First-principles data

Ni2GeO4 (Fd-3m), chromium dopant on a germanium site, 1/4 substitution by TASK => total spin moment ms of the cell 18 Bohr magnetons, largest atomic spin magnetic moment 2.317 Bohr magnetons
NaH3N2C2O3 (P21/m), As substituting for O (site 1 of 3), 1 in 12 by TASK => total spin moment ms of the cell 1 Bohr magnetons, largest atomic spin magnetic moment 0.477 Bohr magnetons
BaMgLa2O5 (Immm), neutral oxygen vacancy (6-fold site), supercell size: 45 atoms by r2SCAN+D3(BJ)-ATM => total spin moment ms of the cell 0.000 Bohr magnetons, largest atomic spin magnetic moment 0.000 Bohr magnetons
Zn2SiO4-V (Imma), In substituting for Si, 1 in 4 by r²SCAN => total spin moment ms of the cell 1 Bohr magnetons, largest atomic spin magnetic moment 0.207 Bohr magnetons
SrCa3O4 (Pm-3m), K substituting for Sr, 1 in 4 by r2SCAN+D3(BJ) => total spin moment ms of the cell 1 Bohr magnetons, largest atomic spin magnetic moment 0.149 Bohr magnetons
Sr2NiH5 (I4mm), neutral Sr interstitial, 32-atom cell by GGA-PBEsol (remark: doubtful) => total spin moment ms of the cell 1.125 Bohr magnetons
ecandrewsite (ZnTiO3), silver dopant on a zinc site, 1/8 substitution by PBEsol+SOC => total spin moment ms of the cell 0.993 Bohr magnetons, largest atomic spin magnetic moment 0.401 Bohr magnetons, maximum magnitude of the site-projected orbital moment 0.078 Bohr magnetons
gamma2-Mn5Al8 (R3m), Mg substituting for Mn (next to 6 Al and 6 Mn), 1 in 10 by HISS (remark: doubtful) => total spin moment ms of the cell 31.05 Bohr magnetons
BaNiO3 (P63mc), ruthenium dopant on a nickel site, 1/6 substitution by mTASK => total spin moment ms of the cell 2 Bohr magnetons, largest atomic spin magnetic moment 1.727 Bohr magnetons
CsLiHgTe2 (I-4m2), antimony dopant on a mercury site, 1/5 substitution by BLYP (remark: doubtful: the moment doesn't fit the electron count, so bands are partly filled on this k-mesh) => total spin moment ms of the cell 0.778 Bohr magnetons, largest atomic spin magnetic moment 0.255 Bohr magnetons
Ca2MnSbO6 (C2/m), neutral calcium-on-antimony antisite, supercell size: 40 atoms by r2SCAN+rVV10 (remark: not the ground state) => total spin moment ms of the cell 13 Bohr magnetons, largest atomic spin magnetic moment 2.905 Bohr magnetons
VO3 (C2/m), phosphorus dopant on an oxygen site (site 3 of 6), doped with 8.33% phosphorus by LDA+U => total spin moment ms of the cell 3 Bohr magnetons, largest atomic spin magnetic moment 1.258 Bohr magnetons
RbP2H3O6 (P-1), selenium dopant on a phosphorus site (site 2 of 2), 1/4 substitution by r2SCAN+rVV10 => total spin moment ms of the cell 1 Bohr magnetons, largest atomic spin magnetic moment 0.222 Bohr magnetons
In2Te3 (Cm), arsenic dopant on a tellurium site (3-fold site), 1/21 substitution by HSE (remark: doubtful) => total spin moment ms of the cell 0.500 Bohr magnetons, largest atomic spin magnetic moment 0.052 Bohr magnetons
K2LaO6At (Fm-3m), selenium dopant on an astatine site, 1/4 substitution by r²SCAN => total spin moment ms of the cell 1 Bohr magnetons, largest atomic spin magnetic moment 0.143 Bohr magnetons
Bi4Si3O12 (I-43d), Zr substituting for Bi, 1 in 8 by LDA => total spin moment ms of the cell 0.997 Bohr magnetons, largest atomic spin magnetic moment 0.433 Bohr magnetons
GaAl2B2N5 (Imm2), zinc dopant on a gallium site, 1/5 substitution by r²SCAN => total spin moment ms of the cell 1 Bohr magnetons, largest atomic spin magnetic moment 0.251 Bohr magnetons
ordered Cs0.25Rb0.25K0.5Cl (P2/m), neutral rubidium vacancy, supercell size: 32 atoms by r2SCAN+rVV10 => total spin moment ms of the cell 1 Bohr magnetons, largest atomic spin magnetic moment 0.122 Bohr magnetons
Hf2ZrS2Se4 (P3m1), neutral selenium vacancy (site 4 of 4), supercell size: 36 atoms by r2SCAN+rVV10 (remark: doubtful: the moment doesn't fit the electron count, so bands are partly filled on this k-mesh) => total spin moment ms of the cell 1.556 Bohr magnetons, largest atomic spin magnetic moment 0.242 Bohr magnetons
ordered W0.5Mo0.5SSe (P3m1), antimony dopant on a selenium site (next to 3 W), doped with 12.5% antimony by rev-vdW-DF2 (remark: doubtful: the moment doesn't fit the electron count, so bands are partly filled on this k-mesh) => total spin moment ms of the cell 0.819 Bohr magnetons, largest atomic spin magnetic moment 0.088 Bohr magnetons
Cs2LiPO4 (Cmc21), neutral hydrogen interstitial defect, supercell size: 32 atoms by r²SCAN => total spin moment ms of the cell 1 Bohr magnetons
Na2YTlBr6 (R3), lead dopant on a thallium site, 1/4 substitution by vdW-DF-cx => total spin moment ms of the cell 1 Bohr magnetons, largest atomic spin magnetic moment 0.779 Bohr magnetons
Hf3ZrS7Se (P3m1), P substituting for S (site 1 of 7), 1 in 28 by LDA (remark: doubtful) => total spin moment ms of the cell 0.000 Bohr magnetons, largest atomic spin magnetic moment 0.000 Bohr magnetons
Sc4InAlN6 (P3m1), mercury dopant on an indium site, 1/4 substitution by EV93 (remark: doubtful) => total spin moment ms of the cell 0.322 Bohr magnetons, largest atomic spin magnetic moment 0.030 Bohr magnetons